Calculations on the GaCl3(100) surface [P2_1/c, monoclinic] (against: GaAs) with band alignment (HSE06, as a correction to r2SCAN+rVV10) (remark: about 0.4 eV less on a face of like energy) yield a HSE06 valence band offset (hole barrier) from GaAs at the most stable surface of 3.76 eV.